DFT results

With r2SCAN, we obtain for LiGaSiSe4 (space group I-4) a crystal density of 4.014 g cm⁻³, an average nearest-neighbor distance of 2.343 Å, a lattice parameter a of 5.960 Å, a cell parameter along the c axis of 9.800 Å and an average distance from the Li site to its 4 nearest neighbors of 2.574 Å.